Calculated properties

Q: What does PBEsol give for InPd$_{2}$Hf(110) [P4/mmm, No. 123] (d$_{slab}$ = 9.5 Å)?
A: The surface energy is 1.24 J/m2.